Relaxed structures from a DFT study of an ordered monolayer of the carboxylic acid C5H10O2 (R-COOH → RCOO* + ½ H2, R = butyl) on bare θ-TaN(0001), ending in Ta

They can include metastable forms, forms that only their symmetry keeps from distorting, and reference structures, such as a clean host or a free molecule. Many lattices were held, and may come from another functional. Learned potentials proposed many of the starting structures, and made any amorphous part.

A slab (10 C, 18 H, 15 N, 4 O and 20 Ta atoms), relaxed in rev-vdW-DF2 with the first 15 atoms held:
67
Lattice="-7.6124 1.465 0 -2.5375 -4.395 0 0 0 36" pbc="T T F"
Ta -5.075 -2.93 1
Ta -7.612 -1.465 1
Ta -2.538 -1.465 1
Ta -5.075 0 1
Ta 0 0 1
N -6.767 -2.93 2.44
N -1.692 -2.93 2.44
N -4.229 -1.465 2.44
N -6.767 0 2.44
N -1.692 0 2.44
Ta -5.075 -2.93 3.88
Ta -7.612 -1.465 3.88
Ta -2.538 -1.465 3.88
Ta -5.075 0 3.88
Ta 0 0 3.88
N -6.768 -2.93 5.327
N -1.691 -2.93 5.327
N -4.23 -1.464 5.33
N -6.766 0 5.329
N -1.69 -0.001 5.327
Ta -2.536 -4.393 6.784
Ta -5.076 -2.933 6.776
Ta -7.612 -1.465 6.782
Ta -2.536 -1.466 6.779
Ta -5.078 0.001 6.783
N -6.769 -2.932 8.2
N -9.301 -1.464 8.199
N -4.231 -1.469 8.23
N -6.777 0.005 8.213
N -1.688 -0.007 8.204
Ta -5.081 -2.93 9.649
Ta -7.615 -1.461 9.716
Ta -2.539 -1.482 9.721
Ta -5.061 0.018 9.743
Ta -0.011 -0.01 9.73
C -4.238 -1.457 11.467
H -4.797 -3.597 11.721
O -2.843 -1.457 11.686
O -4.83 -0.205 11.715
O -7.693 -1.127 11.759
O -7.563 1.105 11.767
C -4.943 -2.587 12.219
H -6.02 -2.387 12.272
C -7.564 -0.017 12.394
H -3.314 -2.997 13.585
C -4.392 -2.777 13.644
H -2.436 -0.442 13.893
H -6.191 -0.127 13.944
C -7.295 -0.036 13.865
H -7.79 -2.123 14.093
H -4.493 -1.809 14.172
H -3.684 0.706 14.349
H -7.549 0.948 14.283
C -5.133 -3.874 14.408
C -7.959 -1.176 14.635
H -1.441 -2.486 14.653
C -4.703 -3.972 15.872
H -3.621 -4.159 15.961
H -6.325 -1.379 16.028
C -7.426 -1.286 16.065
H -5.27 0.977 16.319
H -4.916 -3.038 16.419
H -2.689 -0.396 16.393
H -7.632 -0.348 16.61
C -8.019 -2.465 16.831
H -9.113 -2.369 16.919
H -7.609 -2.535 17.851

A slab (10 C, 18 H, 15 N, 4 O and 20 Ta atoms), relaxed in rev-vdW-DF2 with the first 15 atoms held:
67
Lattice="-7.6124 1.465 0 -2.5375 -4.395 0 0 0 36" pbc="T T F"
Ta -5.075 -2.93 1
Ta -7.612 -1.465 1
Ta -2.538 -1.465 1
Ta -5.075 0 1
Ta 0 0 1
N -6.767 -2.93 2.44
N -1.692 -2.93 2.44
N -4.229 -1.465 2.44
N -6.767 0 2.44
N -1.692 0 2.44
Ta -5.075 -2.93 3.88
Ta -7.612 -1.465 3.88
Ta -2.538 -1.465 3.88
Ta -5.075 0 3.88
Ta 0 0 3.88
N -6.767 -2.93 5.33
N -1.691 -2.93 5.33
N -4.23 -1.464 5.328
N -6.765 -0.002 5.328
N -1.693 0 5.326
Ta -5.075 -2.928 6.781
Ta -7.61 -1.467 6.783
Ta -2.54 -1.463 6.78
Ta -5.075 0.001 6.784
Ta -0.003 -0.002 6.777
N -6.762 -2.934 8.213
N -1.696 -2.933 8.23
N -4.233 -1.459 8.201
N -6.764 -0.005 8.202
N -1.695 -0.003 8.204
Ta -7.612 1.464 9.65
Ta -5.082 -2.933 9.71
Ta -2.554 -1.474 9.725
Ta -7.609 -1.448 9.741
Ta -5.08 -0.006 9.731
C -1.727 -2.886 11.476
O -5.43 -3.065 11.734
O -2.34 -1.645 11.707
O -7.946 -1.406 11.7
H -7.239 0.829 11.744
O -4.759 0.096 11.788
H -3.513 -3.884 12.145
C -2.427 -4.028 12.203
C -3.781 0.671 12.391
C -9.652 -2.691 13.687
H -8.558 -2.726 13.781
H -7.351 -0.429 13.861
C -3.624 0.582 13.877
H -3.782 -1.561 13.972
H -5.085 -3.72 14.092
H -1.218 -1.004 14.138
H -2.369 -3.231 14.199
H -6.626 -2.912 14.325
H -5.289 -0.721 14.325
C -7.746 0.479 14.349
C -4.201 -0.686 14.501
C -7.501 0.432 15.855
C -3.897 -0.767 15.998
H -2.803 -0.82 16.145
H -6.425 0.461 16.088
H -4.249 -2.905 16.213
H -7.917 -0.486 16.304
H -0.352 -0.173 16.368
H -4.219 0.169 16.491
H -5.66 -1.9 16.601
C -4.562 -1.959 16.68
H -4.305 -2.012 17.749

A slab (10 C, 18 H, 15 N, 4 O and 20 Ta atoms), relaxed in rev-vdW-DF2 with the first 15 atoms held:
67
Lattice="-7.6124 1.465 0 -2.5375 -4.395 0 0 0 36" pbc="T T F"
Ta -5.075 -2.93 1
Ta -7.612 -1.465 1
Ta -2.538 -1.465 1
Ta -5.075 0 1
Ta 0 0 1
N -6.767 -2.93 2.44
N -1.692 -2.93 2.44
N -4.229 -1.465 2.44
N -6.767 0 2.44
N -1.692 0 2.44
Ta -5.075 -2.93 3.88
Ta -7.612 -1.465 3.88
Ta -2.538 -1.465 3.88
Ta -5.075 0 3.88
Ta 0 0 3.88
N -6.767 -2.931 5.327
N -1.691 -2.929 5.325
N -4.229 -1.465 5.327
N -6.766 -0.001 5.327
N -1.693 0.001 5.326
Ta -10.148 -2.929 6.777
Ta -5.076 -2.927 6.784
Ta -7.613 -1.466 6.784
Ta -2.538 -1.468 6.78
Ta -5.072 -0.001 6.785
N -6.769 -2.928 8.211
N -9.297 -1.462 8.2
N -4.234 -1.466 8.222
N -6.774 0.004 8.207
N -1.685 0 8.193
Ta -5.081 -2.93 9.711
Ta -7.627 -1.472 9.749
Ta -2.509 -1.446 9.731
Ta -5.081 0.006 9.71
Ta -0.027 -0.031 9.671
C -0.881 -1.519 11.515
O -2.274 -1.541 11.708
O -7.899 -1.308 11.724
O -5.031 -0.356 11.747
H -2.84 -3.778 11.755
O -5.103 -2.594 11.761
H -6.707 0.862 12.3
C -7.783 1.072 12.255
C -5.119 -1.471 12.384
H -1.785 0.039 13.628
C -0.709 -0.19 13.683
H -2.65 -2.53 13.928
C -5.372 -1.452 13.859
H -6.477 -1.377 13.95
H -4.885 0.64 14.072
H -8.227 0.308 14.214
H -5.101 -2.432 14.274
C -2.494 -3.493 14.443
H -9.02 -2.221 14.38
H -3.621 -0.455 14.643
C -4.715 -0.303 14.621
C -2.92 -3.392 15.907
H -4.001 -3.198 15.999
C -5.253 -0.187 16.048
H -6.354 -0.092 16.007
H -7.407 -2.449 16.301
H -2.39 -2.577 16.428
H -2.712 -4.327 16.453
H -5.05 -1.123 16.597
C -7.201 -3.401 16.816
H -6.107 -3.499 16.911
H -7.618 -3.33 17.832

A slab (5 C, 9 H, 9 N, 2 O and 12 Ta atoms), relaxed in rev-vdW-DF2 with the first 9 atoms held:
37
Lattice="2.5375 4.395 0 -5.0749 0 0 0 0 36" pbc="T T F"
Ta 0 0 1
Ta -2.538 1.465 1
Ta 0 2.93 1
N -1.692 0 2.44
N 0.846 1.465 2.44
N -1.692 2.93 2.44
Ta 0 0 3.88
Ta -2.538 1.465 3.88
Ta 0 2.93 3.88
N 0.844 1.466 5.328
N -1.692 2.93 5.331
N 0.847 4.394 5.329
Ta -0.002 0.003 6.781
Ta -2.538 1.463 6.777
Ta 0.003 2.93 6.78
N 0.845 1.469 8.201
N -1.694 2.927 8.235
N 0.851 4.393 8.199
Ta -2.533 1.481 9.656
Ta -0.002 2.914 9.739
Ta 2.523 4.391 9.745
C -1.716 2.953 11.474
H -2.436 0.839 11.694
O -0.323 2.985 11.686
O -2.317 4.206 11.699
C -2.419 1.839 12.246
H -3.462 2.135 12.425
H -0.685 1.172 13.361
C -1.711 1.508 13.573
H -0.022 3.939 13.774
H -1.639 2.449 14.149
C -2.444 0.448 14.392
H -3.466 0.799 14.631
H 1.857 4.119 15.446
C -1.692 0.101 15.676
H -1.578 0.981 16.331
H 0.322 3.716 16.252

A slab (5 C, 9 H, 9 N, 2 O and 12 Ta atoms), relaxed in rev-vdW-DF2 with the first 9 atoms held:
37
Lattice="2.5375 4.395 0 -5.0749 0 0 0 0 36" pbc="T T F"
Ta 0 0 1
Ta -2.538 1.465 1
Ta 0 2.93 1
N -1.692 0 2.44
N 0.846 1.465 2.44
N -1.692 2.93 2.44
Ta 0 0 3.88
Ta -2.538 1.465 3.88
Ta 0 2.93 3.88
N -1.691 0.002 5.328
N -4.228 1.463 5.329
N -1.692 2.93 5.331
Ta -0.002 0.003 6.781
Ta -2.539 1.462 6.781
Ta 0.003 2.929 6.776
N -1.695 0.003 8.2
N -4.229 1.461 8.2
N -1.689 2.929 8.235
Ta -5.063 0.009 9.745
Ta -2.523 1.459 9.744
Ta -0.016 2.932 9.652
C -1.698 2.953 11.479
H 0.502 2.527 11.642
O -2.424 1.768 11.701
O -2.48 4.104 11.696
C -0.362 3.013 12.215
H -0.098 4.066 12.389
H -0.616 1.178 13.34
C -0.343 2.226 13.535
H 0.699 2.218 13.903
H -2.299 2.862 14.209
C -1.265 2.831 14.594
H -0.976 3.881 14.789
H -1.512 0.972 15.706
C -1.214 2.019 15.889
H -0.193 2.003 16.305
H -1.886 2.431 16.658

A slab (5 C, 9 H, 9 N, 2 O and 12 Ta atoms), relaxed in rev-vdW-DF2 with the first 9 atoms held:
37
Lattice="2.5375 4.395 0 -5.0749 0 0 0 0 36" pbc="T T F"
Ta 0 0 1
Ta -2.538 1.465 1
Ta 0 2.93 1
N -1.692 0 2.44
N 0.846 1.465 2.44
N -1.692 2.93 2.44
Ta 0 0 3.88
Ta -2.538 1.465 3.88
Ta 0 2.93 3.88
N 0.844 1.464 5.339
N -1.691 2.932 5.342
N 0.848 4.393 5.334
Ta -5.073 0.001 6.786
Ta -2.539 1.465 6.773
Ta 0.001 2.927 6.786
N 0.845 1.47 8.217
N -1.682 2.922 8.239
N 0.851 4.368 8.225
Ta -2.535 1.414 9.614
Ta 0.028 2.953 9.717
Ta 2.483 4.335 9.707
O -1.781 2.773 11.063
O -3.943 1.872 11.259
C -3.193 3.098 11.503
H -2.543 0.161 12.834
C 1.887 3.512 12.947
H -0.004 0.011 13.022
H -2.708 2.712 13.548
H -0.124 2.917 13.491
C 0.499 3.831 13.502
C -1.959 0.004 14.922
H -1.351 0.928 14.904
H -3.888 1.025 14.92
C -3.327 0.3 15.533
H 1.126 3.69 15.569
H -1.399 3.78 15.602
H -3.233 0.718 16.547

A slab (10 C, 18 H, 21 N, 4 O and 28 Ta atoms), relaxed in rev-vdW-DF2 with the first 21 atoms held:
81
Lattice="-10.1499 2.93 0 -2.5375 -4.395 0 0 0 36" pbc="T T F"
Ta -5.075 -2.93 1
Ta -7.612 -1.465 1
Ta -2.538 -1.465 1
Ta -10.15 0 1
Ta -5.075 0 1
Ta 0 0 1
Ta -7.612 1.465 1
N -6.767 -2.93 2.44
N -1.692 -2.93 2.44
N -9.304 -1.465 2.44
N -4.229 -1.465 2.44
N -6.767 0 2.44
N -1.692 0 2.44
N -9.304 1.465 2.44
Ta -5.075 -2.93 3.88
Ta -7.612 -1.465 3.88
Ta -2.538 -1.465 3.88
Ta -10.15 0 3.88
Ta -5.075 0 3.88
Ta 0 0 3.88
Ta -7.612 1.465 3.88
N -6.769 -2.931 5.344
N -1.696 -2.93 5.339
N -9.298 -1.467 5.339
N -4.233 -1.461 5.346
N -6.762 0.001 5.341
N -1.694 -0.002 5.333
N -9.302 1.467 5.333
Ta -5.079 -2.933 6.781
Ta -7.603 -1.462 6.792
Ta -2.545 -1.469 6.783
Ta -10.148 -0.001 6.766
Ta -5.072 0.006 6.803
Ta -0.004 -0.003 6.773
Ta -7.607 1.467 6.778
N -6.761 -2.923 8.23
N -1.694 -2.924 8.218
N -9.282 -1.447 8.225
N -6.768 0.005 8.246
N -1.698 -0.044 8.228
N -9.304 1.474 8.185
N -4.235 -1.47 8.26
Ta -5.055 -3.017 9.631
Ta -10.139 0.038 9.607
Ta -2.525 -1.483 9.698
Ta -7.6 -1.39 9.705
Ta -7.657 1.482 9.656
Ta -10.141 2.891 9.666
Ta -5.156 -0.04 9.767
O -6.523 -2.581 11.142
O -4.293 -1.721 11.11
O -9.617 -1.424 11.118
O -11.693 -0.218 11.111
C -11.06 -1.534 11.424
C -5.686 -1.342 11.518
H -10.744 1.822 12.536
C -8.722 2.499 12.874
C -5.83 -1.183 13.001
H -8.249 1.508 13.014
H -5.723 0.973 13.062
H -3.027 -3.876 13.204
H -6.918 -1.227 13.196
C -10.195 2.439 13.274
H -4.182 0.174 13.4
H -5.382 -2.067 13.498
H -10.705 -1.172 13.505
C -5.269 0.111 13.586
H -2.306 -1.743 14.276
H -9.973 0.855 14.728
C -10.422 1.866 14.672
C -1.759 -1.138 15.02
H -2.211 -0.132 15.022
C -5.56 0.203 15.087
H -8.145 -2.018 15.241
H -6.646 0.072 15.249
H -9.889 2.48 15.422
H -6.561 -2.733 15.616
H -5.073 -0.644 15.604
C -7.648 -2.878 15.72
H -1.927 -1.583 16.013
H -7.887 -2.848 16.794

A slab (10 C, 18 H, 21 N, 4 O and 28 Ta atoms), relaxed in rev-vdW-DF2 with the first 21 atoms held:
81
Lattice="-10.1499 2.93 0 -2.5375 -4.395 0 0 0 36" pbc="T T F"
Ta -5.075 -2.93 1
Ta -7.612 -1.465 1
Ta -2.538 -1.465 1
Ta -10.15 0 1
Ta -5.075 0 1
Ta 0 0 1
Ta -7.612 1.465 1
N -6.767 -2.93 2.44
N -1.692 -2.93 2.44
N -9.304 -1.465 2.44
N -4.229 -1.465 2.44
N -6.767 0 2.44
N -1.692 0 2.44
N -9.304 1.465 2.44
Ta -5.075 -2.93 3.88
Ta -7.612 -1.465 3.88
Ta -2.538 -1.465 3.88
Ta -10.15 0 3.88
Ta -5.075 0 3.88
Ta 0 0 3.88
Ta -7.612 1.465 3.88
N -6.764 -2.934 5.328
N -1.694 -2.932 5.33
N -9.304 -1.461 5.324
N -4.232 -1.467 5.331
N -6.761 0.003 5.324
N -1.694 -0.001 5.328
N -9.307 1.464 5.326
Ta -5.074 -2.935 6.791
Ta -7.606 -1.463 6.769
Ta -2.543 -1.471 6.789
Ta -10.152 0.004 6.782
Ta -5.068 -0.002 6.788
Ta -0.008 -0.006 6.783
Ta -7.614 1.475 6.773
N -6.76 -2.939 8.212
N -1.7 -2.943 8.233
N -4.236 -1.472 8.225
N -9.294 -1.448 8.182
N -6.765 0.023 8.186
N -1.704 -0.018 8.214
N -9.31 1.461 8.19
Ta -7.608 -1.414 9.613
Ta -7.578 1.45 9.635
Ta -5.1 -2.945 9.741
Ta -2.553 -1.51 9.685
Ta -0.025 -0.029 9.726
Ta -10.116 -0.018 9.768
Ta -5.089 0.038 9.755
C -11.854 -0.087 11.48
H -3.223 -1.423 11.735
O -12.528 -1.301 11.697
O -10.471 -0.215 11.702
O -5.419 -2.992 11.793
O -4.825 0.298 11.842
C -2.308 -1.853 12.266
H -7.883 -1.235 12.3
H -1.551 -1.061 12.379
C -3.894 0.942 12.446
H -7.048 1.007 12.899
H -8.824 0.984 13.056
C -7.866 -0.947 13.383
H -3.591 -3.09 13.483
C -7.89 0.576 13.468
C -2.837 -2.303 13.639
H -5.731 -1.127 13.64
H -8.796 -1.37 13.801
C -6.561 -3.099 13.9
C -6.647 -1.569 14.062
H -3.35 -1.453 14.122
H -11.361 -0.735 14.059
H -4.915 0.803 14.312
H -5.673 -3.473 14.44
H -7.797 0.917 14.516
C -1.726 -2.824 14.553
H -11.114 0.894 14.698
H -6.662 -1.333 15.142
H -3.016 -4.092 15.77
C -2.284 -3.277 15.902
H -2.797 -2.45 16.423
H -11.639 -0.719 16.566

A slab (10 C, 18 H, 21 N, 4 O and 28 Ta atoms), relaxed in rev-vdW-DF2 with the first 21 atoms held:
81
Lattice="-10.1499 2.93 0 -2.5375 -4.395 0 0 0 36" pbc="T T F"
Ta -5.075 -2.93 1
Ta -7.612 -1.465 1
Ta -2.538 -1.465 1
Ta -10.15 0 1
Ta -5.075 0 1
Ta 0 0 1
Ta -7.612 1.465 1
N -6.767 -2.93 2.44
N -1.692 -2.93 2.44
N -9.304 -1.465 2.44
N -4.229 -1.465 2.44
N -6.767 0 2.44
N -1.692 0 2.44
N -9.304 1.465 2.44
Ta -5.075 -2.93 3.88
Ta -7.612 -1.465 3.88
Ta -2.538 -1.465 3.88
Ta -10.15 0 3.88
Ta -5.075 0 3.88
Ta 0 0 3.88
Ta -7.612 1.465 3.88
N -6.767 -2.931 5.326
N -1.692 -2.929 5.339
N -9.308 -1.464 5.329
N -4.223 -1.464 5.331
N -6.769 -0.003 5.332
N -1.687 -0.002 5.338
N -9.309 1.468 5.338
Ta -2.538 -4.392 6.801
Ta -5.069 -2.928 6.776
Ta -7.615 -1.474 6.771
Ta -2.532 -1.462 6.796
Ta -10.157 0.003 6.788
Ta -5.073 -0.004 6.773
Ta -7.617 1.463 6.773
N -6.764 -2.95 8.193
N -9.302 -1.461 8.197
N -4.221 -1.452 8.217
N -6.767 0.001 8.207
N -1.692 0.006 8.228
N -9.304 1.473 8.222
N -1.695 -2.922 8.253
Ta -5.105 -2.941 9.625
Ta -7.613 1.494 9.639
Ta -7.606 -1.48 9.653
Ta -10.1 -0.032 9.675
Ta -5.088 0.003 9.662
Ta -2.557 -4.316 9.789
Ta -2.576 -1.432 9.761
O -6.901 0.037 11.056
O -9.035 0.964 11.222
C -8.331 -0.257 11.472
O -2.486 -3.964 11.836
O -2.381 -1.73 11.846
H -7.634 -2.589 12.43
C -2.36 -2.848 12.465
C -8.458 -0.634 12.929
H -5.165 -2.202 12.955
H -9.537 -0.533 13.139
C -7.966 -2.038 13.333
H -5.609 -0.529 13.314
H -7.957 0.155 13.526
H -6.281 1.785 13.737
C -5.507 -1.53 13.762
C -2.191 -2.896 13.954
H -11.675 -0.818 14.186
H -10.835 1.564 14.181
H -2.34 -0.769 14.289
H -3.173 -3.176 14.381
C -6.824 -2.031 14.354
H -4.716 -1.472 14.527
C -1.683 -1.606 14.589
H -6.685 -3.057 14.739
H -7.112 -1.412 15.226
C -1.629 -1.715 16.114
H -11.149 0.351 16.396
H -2.641 -1.944 16.495
H -1.718 0.42 16.541
H -10.216 2.689 16.484
C -1.1 -0.457 16.796
H -1.104 -0.56 17.891

A slab (10 C, 18 H, 21 N, 4 O and 28 Ta atoms), relaxed in rev-vdW-DF2 with the first 21 atoms held:
81
Lattice="-10.1499 2.93 0 -2.5375 -4.395 0 0 0 36" pbc="T T F"
Ta -5.075 -2.93 1
Ta -7.612 -1.465 1
Ta -2.538 -1.465 1
Ta -10.15 0 1
Ta -5.075 0 1
Ta 0 0 1
Ta -7.612 1.465 1
N -6.767 -2.93 2.44
N -1.692 -2.93 2.44
N -9.304 -1.465 2.44
N -4.229 -1.465 2.44
N -6.767 0 2.44
N -1.692 0 2.44
N -9.304 1.465 2.44
Ta -5.075 -2.93 3.88
Ta -7.612 -1.465 3.88
Ta -2.538 -1.465 3.88
Ta -10.15 0 3.88
Ta -5.075 0 3.88
Ta 0 0 3.88
Ta -7.612 1.465 3.88
N -6.768 -2.927 5.323
N -9.307 -1.465 5.332
N -4.224 -1.464 5.323
N -11.841 -0.002 5.333
N -6.771 0 5.325
N -1.688 -0.005 5.326
N -9.307 1.464 5.33
Ta -5.07 -2.929 6.766
Ta -7.614 -1.463 6.781
Ta -2.531 -1.47 6.789
Ta -10.156 -0.002 6.793
Ta -5.076 0.004 6.768
Ta -7.617 1.464 6.784
Ta -10.148 2.926 6.794
N -6.755 -2.926 8.175
N -1.703 -2.935 8.233
N -9.303 -1.468 8.237
N -4.232 -1.454 8.188
N -6.767 -0.005 8.197
N -1.694 -0.01 8.201
N -9.314 1.461 8.216
Ta -5.088 -2.923 9.609
Ta -5.047 -0.017 9.627
Ta -10.139 -0.007 9.747
Ta -7.601 1.461 9.668
Ta -7.563 -1.474 9.762
Ta -2.58 -1.425 9.754
Ta -0.049 -0.014 9.756
C -9.336 -1.499 11.476
H -8.034 0.975 11.645
O -7.955 -1.384 11.702
O -10 -0.272 11.713
O -2.584 -4.06 11.781
O -2.428 -1.827 11.808
C -7.413 1.717 12.254
C -2.448 -2.946 12.421
H -5.523 0.683 12.408
H -8.212 2.129 12.894
C -6.397 0.904 13.056
H -6.845 -0.071 13.308
C -2.398 -2.98 13.915
H -8.223 -1.728 14.099
H -10.626 0.905 14.11
H -12.252 -1.065 14.222
H -3.844 0.97 14.166
H -3.44 -2.84 14.274
H -1.851 -0.918 14.259
C -5.913 1.612 14.325
C -1.489 -1.921 14.542
C -4.669 0.932 14.899
H -4.865 -0.13 15.125
H -6.728 1.614 15.074
H -6.865 -2.978 15.827
C -1.435 -2.064 16.063
H -11.228 -0.148 16.318
H -9.656 1.84 16.355
H -2.46 -1.989 16.472
H -0.905 -0.004 16.545
C -10.691 1.904 16.735
H -10.654 1.759 17.825

A slab (10 C, 18 H, 21 N, 4 O and 28 Ta atoms), relaxed in rev-vdW-DF2 with the first 21 atoms held:
81
Lattice="-10.1499 2.93 0 -2.5375 -4.395 0 0 0 36" pbc="T T F"
Ta -5.075 -2.93 1
Ta -7.612 -1.465 1
Ta -2.538 -1.465 1
Ta -10.15 0 1
Ta -5.075 0 1
Ta 0 0 1
Ta -7.612 1.465 1
N -6.767 -2.93 2.44
N -1.692 -2.93 2.44
N -9.304 -1.465 2.44
N -4.229 -1.465 2.44
N -6.767 0 2.44
N -1.692 0 2.44
N -9.304 1.465 2.44
Ta -5.075 -2.93 3.88
Ta -7.612 -1.465 3.88
Ta -2.538 -1.465 3.88
Ta -10.15 0 3.88
Ta -5.075 0 3.88
Ta 0 0 3.88
Ta -7.612 1.465 3.88
N -6.769 -2.929 5.325
N -9.306 -1.466 5.329
N -4.228 -1.462 5.326
N -11.841 -0.002 5.331
N -6.769 -0.001 5.331
N -1.691 0.001 5.324
N -9.304 1.461 5.328
Ta -5.075 -2.923 6.771
Ta -7.618 -1.468 6.784
Ta -2.538 -1.464 6.775
Ta -10.15 -0.005 6.788
Ta -5.073 0.002 6.783
Ta -7.615 1.46 6.786
Ta -10.147 2.926 6.777
N -6.76 -2.933 8.192
N -9.308 -1.476 8.209
N -4.221 -1.452 8.187
N -11.843 -0.007 8.235
N -6.773 -0.006 8.238
N -1.7 0.016 8.189
N -9.305 1.451 8.22
Ta -5.064 -2.937 9.637
Ta -7.625 -1.469 9.741
Ta -2.536 -1.438 9.726
Ta -0.023 0.002 9.657
Ta -7.624 1.438 9.684
Ta -10.164 -0.04 9.758
Ta -5.057 0.021 9.763
C -1.792 -2.907 11.465
C -6.757 -0.075 11.491
O -2.33 -1.626 11.674
O -7.356 -1.331 11.701
O -5.356 -0.141 11.696
O -10.561 0 11.731
H -10.378 2.374 11.675
H -7.491 2.03 11.753
H -4.495 -2.868 11.985
C -2.611 -3.962 12.225
C -7.434 1.028 12.305
H -8.467 0.713 12.521
C -3.955 -3.471 12.768
H -2.049 0.044 12.956
H -12.124 -1.397 13.051
H -8.182 -2.732 13.335
C -6.664 1.35 13.598
H -3.417 -1.637 13.795
H -10.03 -1.067 13.834
H -5.942 -1.931 13.87
C -3.885 -2.606 14.028
H -6.575 0.409 14.172
C -9.868 -1.968 14.453
C -5.278 -2.393 14.618
H -3.23 -3.111 14.764
H -8.329 2.08 14.784
H -5.733 -3.351 14.921
H -8.031 -1.23 15.355
H -5.247 -1.737 15.503
C -9.021 -1.599 15.671
H -8.855 -2.469 16.327
H -9.499 -0.81 16.271
